Simulation summary

| crystal | space group | system | theory | volumetric change [%] |
|---|---|---|---|---|
| trigonal MgZn5O6 | P-3m1 | at 3 GPa | r²SCAN | -1.530 |
| hexagonal RbScO2 | P63/mmc | at 3 GPa | HSE | -2.678 |
| CdHgS2 | R3m | at 6 GPa | HSE | -7.998 |
| wurtzite ZnSe | P63mc | at 2 GPa | GGA-PBEsol | -2.813 |
| Pt7Ni2 | P-31m | at 7.5 GPa | r²SCAN | -2.805 |
| tetragonal Zn4O3S | I-42m | at 12 GPa | r²SCAN | -7.682 |
| trigonal ordered In0.5Ga0.5S0.75Se0.25 | P3m1 | at 3 GPa | HSE06+D3 | -8.470 |
| rhombohedral Li3MoO3F3 | R3 | at 6 GPa | r²SCAN | -7.191 |
| tetragonal MgAlGaSnAs4 | I-4 | at 1 GPa | HSE | -1.523 |
| chalcopyrite CuAlS2 | I-42d | at 8 GPa | GGA-PBEsol | -7.167 |
| trigonal ordered Sn0.375Ge0.25Si0.375 | P3m1 | at 1 GPa | r²SCAN | -1.618 |
| tetragonal NaBaAgSnS4 | I-4 | at 2 GPa | r²SCAN | -4.578 |
| tetragonal ScAgCr2O8 | I-4m2 | at 7.5 GPa | HSE | -6.227 |
| hexagonal CaZnSn | P63mc | at 1 GPa | r²SCAN | -1.878 |
| rhombohedral InGaZnO4 | R3m | at 2.5 GPa | r²SCAN | -1.335 |
| tetragonal W5Mo4 | I4/mmm | at 5 GPa | r²SCAN | -1.606 |
| tetragonal Sr2Fe2OSe2F2 | I4/mmm | at 12 GPa | r²SCAN | -12.20 |
| tetradymite-type Sb2SeTe2 | R-3m | at 2 GPa | r2SCAN+D3(BJ) | -5.142 |
| Ca3La2 | R-3m | at 4 GPa | r²SCAN | -14.47 |
| In7PAs6 | R3m | at 4 GPa | r²SCAN | -5.739 |
| ScZn3InO6 | R3m | at 8 GPa | r²SCAN | -4.591 |
| MoN2 | P-6m2 | at 5 GPa | r²SCAN | -1.437 |
| tetragonal ordered Sc0.25In0.25Al0.5N | P-4m2 | at 7.5 GPa | r²SCAN | -3.907 |
| trigonal ordered HfPtSe3.5Te0.5 | P3m1 | at 8 GPa | r2SCAN+rVV10 | -13.65 |